First-principles data

r2SCAN meta-GGA run on SrCuAgGe2 (space group I-4m2) finished: worst-axis resistivity scaling figure of merit ρ_0 × λ = 16.7 ×10⁻¹⁶ Ω m²